DFT results

According to r2SCAN, orthorhombic CoTe$_2$ (#58) has a shear modulus of 45 GPa and a Young's modulus of 113 GPa.
At the r2SCAN level, HfAu$_3$ (#59) shows a shear modulus of 52 GPa and a Young's modulus of 143 GPa.
At the r2SCAN level, LaTaO$_4$ (#15) shows a shear modulus of 60 GPa and a Young's modulus of 156 GPa.
According to r2SCAN+rVV10, Li$_2$CaB$_4$C$_4$ (#13) has a shear modulus of 102 GPa and a Young's modulus of 251 GPa.
According to r2SCAN, Mg$_6$AlO$_8$ (#225) has a shear modulus of 89 GPa and a Young's modulus of 224 GPa.
At the r2SCAN level, Zr$_4$TiC$_5$ (#166) shows a shear modulus of 170 GPa and a Young's modulus of 410 GPa.
At the r2SCAN level, SrNdGaO$_4$ (#62) shows a shear modulus of 48 GPa and a Young's modulus of 126 GPa.
According to r2SCAN+rVV10, (COS)(CO$_2$)$_7$ (#146) has a shear modulus of 4 GPa and a Young's modulus of 11 GPa.